DFT results

Formula & System & Method & Remark & Ga 2p core-level binding energy shift relative to the Ga average in the defect-free film [eV] \\
\hline
low-density a-InGaZnO4 (ρ = 5.53 g/cm³) & Ga atom (with a share of the trapped electrons; neighbours O at 1.87, 1.92 and 1.93 Å; nearest metal Zn at 2.34 Å; 3.14 Å from the defect) at interstitial H (charge -1; as a hydroxyl; nearest metals In at 2.5 Å, Ga at 2.6 Å, In at 2.8 Å, In at 2.8 Å and Zn at 2.9 Å) & HSE06 ΔSCF on r2SCAN geometries & not checked against measurements; a learned potential made the glass; it may ionize in a larger cell; metals trap two of the electrons, and in HSE06 such forms are almost never as stable as charge +1; without the cell's charged background, about 0.2 eV higher per unit of positive charge & -0.83 \\